rearranged form of amorphous SiO2 with OH, after adsorbing 2.8 HCl per nm², removal of one surface atom as H2O(g), 1.45 nm² cell
functional: rev-vdW-DF2//r2SCAN+rVV10
remark: not checked against measurements; a rebuilt layer, which a real surface needn't reach; an upper bound; one patch of a glass that a learned potential made
removal energy at the easiest site found, with any ligands taken from the surface: 1.05 eV

rearranged model of amorphous InGaZnO$_4$ with OH termination in which chlorine replaces 6.9 OH groups per square nanometer, removal of one surface atom as ZnCl2(g), cell area 1.16 nm²
functional: RPBE//r2SCAN+rVV10
remark: not checked against measurements; a rebuilt layer, which a real surface needn't reach; an upper bound; one patch of a glass that a learned potential made
removal energy at the easiest site found, with any ligands taken from the surface: 1.13 eV

Ir(111) surface carrying 15.7 adsorbed chlorine atoms per nm², with no termination before adsorption, removal of one surface atom as IrCl2(g), cell area 0.76 nm²
functional: rev-vdW-DF2//r2SCAN+rVV10
remark: not checked against measurements; a rebuilt layer, which a real surface needn't reach; an upper bound
removal energy at the easiest site found, with any ligands taken from the surface: 3.37 eV

Si(100)-p(2×2) + 3.4 H/nm², adsorbed on the bare buckled-dimer surface, removal of one surface atom as SiH4(g), cell area 1.18 nm²
functional: r2SCAN+rVV10
remark: not checked against measurements; an upper bound
removal energy at the easiest site found, with any ligands taken from the surface: 5.82 eV

Cu(110) surface carrying 22.3 adsorbed hydrogen atoms per nm², with no termination before adsorption, removal of one surface atom as Cu(g), cell area 0.72 nm²
functional: RPBE//r2SCAN+rVV10
remark: not checked against measurements; an upper bound
removal energy at the easiest site found, with any ligands taken from the surface: 3.17 eV

amorphous Al$_2$O$_3$ with OH (rearranged, 7.2 HCl adsorbed per nm²), removal of one surface atom as H2O(g), cell area 1.11 nm²
functional: rev-vdW-DF2//r2SCAN+rVV10
remark: not checked against measurements; a rebuilt layer, which a real surface needn't reach; an upper bound; one patch of a glass that a learned potential made
removal energy at the easiest site found, with any ligands taken from the surface: 1.06 eV

initially bare CoSi2(111), ending in a Si-Co-Si trilayer, after adsorbing 16.4 F per nm², removal of one surface atom as Co(g), 1.10 nm² cell
functional: RPBE//r2SCAN+rVV10
remark: not checked against measurements; a rebuilt layer, which a real surface needn't reach; an upper bound; r2SCAN+rVV10's magnetism here may be an artefact
removal energy at the easiest site found, with any ligands taken from the surface: 4.16 eV

initially bare diamond(100), with symmetric dimers (2×1), after adsorbing 1.0 O per nm², removal of one surface atom as C(g), 1.01 nm² cell
functional: RPBE//r2SCAN+rVV10
remark: not checked against measurements; an upper bound; its electronic state is in doubt; r2SCAN+rVV10's magnetism here may be an artefact
removal energy at the easiest site found, with any ligands taken from the surface: 6.88 eV

F-substituted m-HfO$_2$($\bar{1}$11), initially bare, with 1.5 O per nm² removed and 2 F added for each, removal of one surface atom as HfF4(g), cell area 1.31 nm²
functional: rev-vdW-DF2//r2SCAN+rVV10
remark: not checked against measurements; an upper bound
removal energy at the easiest site found, with any ligands taken from the surface: 7.16 eV

initially clean MgO(100) with 0.7 nm⁻² of O replaced, each by 2 Cl, removal of one surface atom as MgCl2(g), cell area 1.41 nm²
functional: RPBE//r2SCAN+rVV10
remark: not checked against measurements; an upper bound
removal energy at the easiest site found, with any ligands taken from the surface: 4.18 eV

Pt(111) surface carrying 3.7 adsorbed hydrogen atoms per nm², with no termination before adsorption, removal of one surface atom as PtH(g), cell area 0.80 nm²
functional: r2SCAN+rVV10
remark: not checked against measurements; an upper bound; r2SCAN+rVV10's magnetism here may be an artefact
removal energy at the easiest site found, with any ligands taken from the surface: 6.60 eV

Si0.5Ge0.5(100), with OH on each dimer's Si and H on its Ge, on alternate sides of the row, after replacing 2.4 OH per nm² by Cl, removal of one surface atom as SiCl(g), cell area 1.23 nm²
functional: RPBE//r2SCAN+rVV10
remark: not checked against measurements; an upper bound; one random arrangement of the alloy
removal energy at the easiest site found, with any ligands taken from the surface: 4.52 eV

Ge(100)-p(2×2) + 3.1 F/nm², adsorbed on the bare buckled-dimer surface, removal of one surface atom as GeF(g), cell area 1.28 nm²
functional: rev-vdW-DF2//r2SCAN+rVV10
remark: not checked against measurements; an upper bound
removal energy at the easiest site found, with any ligands taken from the surface: 3.37 eV

Cl adsorbed on clean InP(110), coverage 5.4 nm⁻², removal of one surface atom as InCl(g), cell area 1.47 nm²
functional: RPBE//r2SCAN+rVV10
remark: not checked against measurements; a rebuilt layer, which a real surface needn't reach; an upper bound
removal energy at the easiest site found, with any ligands taken from the surface: 1.24 eV

initially bare AlN(10-10), after adsorbing 6.5 HF per nm², removal of one surface atom as NH3(g), 0.93 nm² cell
functional: rev-vdW-DF2//r2SCAN+rVV10
remark: not checked against measurements; an upper bound
removal energy at the easiest site found, with any ligands taken from the surface: 6.13 eV

rearranged, fluorinated (10$\bar{1}$0) surface of wurtzite ZnO with fluorine on it, after adsorbing 1.5 molecules of HF per square nanometer, removal of one surface atom as ZnF2(g), cell area 1.34 nm²
functional: r2SCAN+rVV10
remark: not checked against measurements; a rebuilt layer, which a real surface needn't reach; an upper bound
removal energy at the easiest site found, with any ligands taken from the surface: 3.23 eV